Simulation summary

orthorhombic Ga4PAs2Sb [Amm2], neutral Ga vacancy (V_Ga) (next to 2 As and 2 Sb), supercell size: 32 atoms / r2SCAN / theoretical energy of the lowest unoccupied state relative to the highest occupied state: 0.000 eV
HfPd5In4 [P4/mmm], neutral Hf-on-Pd antisite (site 2 of 3), 40-atom cell, from the pure elements / PBEsol / E_form: 1.4 eV
Ta2AuAl [I4/mmm] / PET-MAD-S 1.6 (machine-learned potential) / bulk modulus: 185 GPa
diindium pentatelluride(II), 2D slab, 3-layer-thick film / HSE06+D3(BJ) / electron affinity (EA): 4.0 eV